Computed values

La2TiFeO6 (R-3, rhombohedral), +1% biaxial strain parallel to (0001)
functional: DFT-PBEsol
electronic density of states near the Fermi level (within about 0.2 eV): 0.315 states/eV per atom
spin polarisation of the electronic states near the Fermi level: -100 %
maximum local spin moment: 3.538 Bohr magnetons
strain energy per atom: 1.780 meV per atom
average in-plane stress (tensile positive): 2.841 GPa